First-principles data

Q: What does optB88-vdW//rev-vdW-DF2 give for the reaction RuHCl(CO)3* → RuCl(CO)3* + H* on Ru(0001) (remark: this method puts whole depositions too far uphill; a ligand is bound by another atom than usual)?
A: The reaction energy (each species adsorbed separately) is -0.58 eV.

Q: What does ωB97X-D3(BJ) give for gaseous Al(MeCp)Me2⁺ (doublet, cation of: dimethyl(methylcyclopentadienyl)aluminium)?
A: The lowest Hirshfeld spin population on one methyl ligand is 0.05 and the highest Hirshfeld spin population on one methyl ligand is 0.08.

Q: What does r2SCAN ΔSCF on r2SCAN+rVV10 geometries give for a C atom (bonded to 2 H and 2 C) of intact adsorbed EtCOOH on bare Rh(111) (coverage 1.01 per nm²) (remark: its lab check passed, but had no case like this; the hole is probably overscreened in this small cell; a charge-transfer final state, so the main line may lie higher)?
A: The core-level C 1s binding energy (from the Fermi level, calibrated to one measured line) is 285.88 eV.

Q: What does r²SCAN give for Rh on Si's site in diamond cubic Si (Fd-3m) (remark: may be far off, from a poor partition)?
A: The Bader charge of the Rh atom (defect charge +1) is -1.34 e, the Bader charge of the Rh atom (defect charge 0) is -1.46 e and the Bader charge of the Rh atom (defect charge -1) is -1.47 e.

Q: What does r²SCAN give for an In atom (neighbours O at 2.03, 2.05, 2.07 and 2.13 Å; nearest metal Zn at 3.11 Å; 2.36 Å from the defect) at an O vacancy (charge +2; the missing O was bonded to 2 In and 1 Ga; nearest metals In at 2.4 Å, In at 2.5 Å, Ga at 2.9 Å, Ga at 3.0 Å and Zn at 3.1 Å) in amorphous InGaZnO4 of low density (5.53 g/cm³) (remark: such values missed their lab check, which had only other elements; a learned potential made the glass)?
A: The quadrupole coupling C_Q of ¹¹⁵In is -315 MHz and the field-gradient asymmetry η is 0.57.

Q: What does HISS + transition-state theory with a kT/h prefactor give for a Ge2Si≡Si• center near the interface of HfO2/SiO2 with Si0.75Ge0.25(001) coherently strained to Si (0.6 Å into the Si0.75Ge0.25 from interface 4, the lower (001) face of Si0.75Ge0.25 against SiO2, total charge 0, reaction: Si-H → bare Si + H in a nearby bond) (remark: one path at one site in one model; the same calculation in HSE06 missed its lab check)?
A: The log10 of the zero-point-corrected forward rate per second (at 125 °C) is -22.3, the log10 of the zero-point-corrected forward rate per second (at 400 °C) is -7.7, the log10 of the zero-point-corrected reverse rate per second (at 125 °C) is 2.1 and the log10 of the zero-point-corrected reverse rate per second (at 400 °C) is 6.8.

Q: What does rev-vdW-DF2//r2SCAN+rVV10 give for the etch step *MoI + *I → MoI2(g) (the Mo is an adatom, and takes I from the terrace) on Mo(110) bearing 0.9 terrace I per nm² (1.12 nm² cell) (remark: not checked against measurements; the open-shell product is less sure)?
A: The reaction energy (to the separated products) is 7.06 eV and the desorption energy of the gaseous product is 6.96 eV.

Task: estimate the r2SCAN+rVV10 result for a 2-atom Co cluster on TiN(111), with a full layer of NH in the places of the next N (lowest form found, unreacted with the surface) (remark: this method missed its lab check; rests on an intact structure that is metastable against reacting with the surface; an idealized termination; the reference is hcp Co, though this method puts fcc lower).
Answer: energy per atom relative to the bulk metal 1.79 eV

Task: estimate the optB86b-vdW on r2SCAN geometries result for Y on Ni's site in NiSi (Pnma) (remark: not checked against measurements).
Answer: solution energy (against bulk Y and bulk Ni) 3.26 eV

Q: What does r2SCAN+rVV10 on rescaled r2SCAN geometries give for the boron interstitial (B_i) in TiSi2 (Fddd) (under 1 bar each of B2H6 and H2, if no compound forms) (remark: not checked against measurements; beyond the dilute limit, so only a formal value)?
A: The log10 of the solubility in B atoms per host atom (100 °C) is -1.1, the log10 of the solubility in B atoms per host atom (400 °C) is 1.6 and the log10 of the solubility in B atoms per host atom (800 °C) is 3.0.

Q: What does binary-encounter-Bethe (BEB) theory on Hartree-Fock orbitals with an ωB97M-V threshold give for gaseous AlMe2(Me-amd) (name: (N,N'-dimethylacetamidinato)dimethylaluminium) (remark: not checked against measurements)?
A: The total electron-impact ionization cross section at 70 eV is 22.7 Å², the total electron-impact ionization cross section at 100 eV is 22.1 Å², the total electron-impact ionization cross section at 200 eV is 17.5 Å², the total electron-impact ionization cross section at 500 eV is 10.2 Å² and the total electron-impact ionization cross section at 1000 eV is 6.16 Å².

Q: What does PBE0-D3(BJ)//ωB97X-D3(BJ) give for the gas-phase dissociative ionization e⁻ + Ni(MeCp)H → NiH⁺ + MeCp + 2 e⁻ (remark: not checked against measurements)?
A: The thermochemical threshold energy at 0 K is 11.24 eV.

Task: estimate the r2SCAN+rVV10 result for an isolated Cu adatom at an Ti-alloyed close-packed step edge on Cu(100) (Ti in alternate edge sites) (remark: this method missed its lab check on barriers; the added element's arrangement is assumed).
Answer: hopping barrier on the upper terrace 0.653 eV, hopping barrier along the step's foot 0.486 eV, barrier for descending the step by a hop, from its upper edge 0.689 eV, Ehrlich-Schwoebel barrier by a hop (descent saddle less terrace saddle) 0.035 eV, barrier for descending the step by exchange, from its upper edge 0.288 eV and Ehrlich-Schwoebel barrier by exchange (descent saddle less terrace saddle) -0.366 eV

Q: What does LAK with a full core hole on r2SCAN geometries give for an O atom (neighbours Ga at 1.88 Å (which has 4 O), In at 2.10 Å (5 O), In at 2.11 Å (4 O); 2.62 Å from the defect) at an O vacancy (charge 0; the missing O was bonded to 4 In; nearest metals In at 1.7 Å, In at 1.9 Å, In at 2.4 Å, In at 2.7 Å and In at 3.5 Å) in amorphous In-Ga-Zn oxide (In:Ga:Zn = 4:1:1) (1 eV broadening, energy scale calibrated to ZnO's measured peak) (remark: such values missed their lab check; a learned potential made the glass)?
A: The onset of the O K-edge absorption (where the cross-section reaches 0.25 Mb) is 531.82 eV, the centroid of the O K-edge absorption (over 528 to 548 eV) is 538.21 eV, the peak energy of the O K-edge absorption (1st of 2 peaks) is 535.0 eV and the peak energy of the O K-edge absorption (2nd of 2 peaks) is 545.4 eV.

Q: What does r2SCAN ΔSCF on r2SCAN+rVV10 geometries give for an O atom (in a molecule with no bond to the surface; bonded to C; accepting 2 H bonds from O) of intact adsorbed acetic acid on α-cristobalite SiO2(101) with 4.9 single silanols per nm² (coverage 0.61 per nm²) (remark: its lab check passed, but had no case like this)?
A: The core-level O 1s binding energy (from the vacuum level of the adsorbate-free surface, calibrated to one measured line) is 538.30 eV, the core-level O 1s binding-energy shift (relative to the substrate's own line) is 0.33 eV, the initial-state part of the O 1s shift (relative to the substrate's own line) is 0.21 eV and the final-state (screening) part of the O 1s shift (relative to the substrate's own line) is 0.12 eV.

Q: What does r2SCAN+rVV10 give for wurtzite Al0.67Sc0.33N doped with 16.7% B on the cation sites ((0001) film at -2% biaxial strain, one quasi-random Al24Sc16B8N48 cell) (remark: not checked against measurements)?
A: The static permittivity perpendicular to c (at fixed strain) is 11.05 and the static permittivity along c (at fixed strain) is 15.50.

Task: estimate the r2SCAN + a Boltzmann size-effect model result for L12 Rh3Ta (Pm-3m) ((111) top surface, current along [10-1], single crystal with fully diffuse surfaces) (remark: not checked against measurements; its bulk resistivity comes from a calculation that missed its lab check).
Answer: square-wire resistivity at 295 K (5 nm wide) 28.9 μΩ cm, square-wire resistivity at 295 K (10 nm wide) 18.7 μΩ cm and square-wire resistivity at 295 K (20 nm wide) 13.4 μΩ cm

Q: What does a collision-limit estimate on PBE0-D3(BJ) with Lindemann falloff give for the gas-phase reaction CH3C(CH3)2CH3 → CH3C(CH2)(CH3)CH3 + H (remark: not checked against measurements)?
A: The log10 of an upper bound on the rate constant in s⁻¹ (300 °C, in 100 Pa of N2) is -19.2.

Q: What does DD-PBE0 give for an O vacancy occupied by a single H atom in a-In2O3 (remark: a learned potential made the glass; not checked against measurements; only 7 of 21 sites gave a value; leaves out sites that trap nothing; some of its traps are shallow in r2SCAN, and may ionise in a larger cell)?
A: The standard deviation over sites of the transition level (+1/-1) is 0.12 eV and the standard deviation over sites of the transition level (+1/-1, after any downhill hop at each charge) is 0.16 eV.

Q: What does r2SCAN with semicore states give for an O atom (bonded to 1 In and 2 Ga at 1.85 to 2.14 Å) in amorphous ternary oxide containing indium and gallium in a mole ratio of 1 to 1 (defect-free, quenched sample 4) (remark: such values missed their lab check; a learned potential made the glass)?
A: The quadrupole coupling C_Q of ¹⁷O is 6.23 MHz.

Q: What does r2SCAN ΔSCF on r2SCAN+rVV10 geometries give for a Si atom (bonded to 2 Cl, and to 2 Ru of the surface) of intact adsorbed SiCl2 on RuAl(110) (clean surface) (coverage 1.00 per nm²) (remark: its lab check passed, but had no case like this; at best metastable, as a reacted form is lower)?
A: The core-level Si 2p3/2 binding energy (from the Fermi level, calibrated to one measured line) is 100.06 eV.

Task: estimate the DD-RSH-CAM result for an oxygen dopant on a phosphorus site (O_P) in In4AsP3 (P-43m) (an ordered alloy) (remark: this method missed its lab check).
Answer: highest stable charge 1 e

Q: What does LAK + Landauer transport give for Sc substituting for Al at the asymmetric 35.4° grain boundary (1 -4 1)/(-11 -4 5) (Σ27) in L12 Al3Sc (lowest arrangement found, 1.88 antisite atoms per nm²) (remark: the same calculation in r2SCAN missed its lab check on pure metals' clean boundaries; includes any change in the boundary's own structure)?
A: The specific resistance added to the clean boundary's is 0.089 fΩ m².

Task: estimate the r2SCAN+rVV10 result for the reaction O-H* + Mo(PhEt)2 → O-Mo(PhEt)(PhEt·H)* (Mo(PhEt)2 = bis(ethylbenzene)molybdenum) at a full inhibitor layer of (dimethylamino)trimethylsilane (bound by SiMe3(NMe2) + H* → SiC3H9* + C2H7N; 2.7 per nm²) on amorphous Al2O3 with 7.2 OH per nm² (1.11 nm² cell) (remark: not checked against measurements; a spectator ligand has slipped on or left its metal; crowded by its periodic images; one patch of a glass that a learned potential made; the slab has a lower form).
Answer: activation barrier (from the adsorbed state) 4.33 eV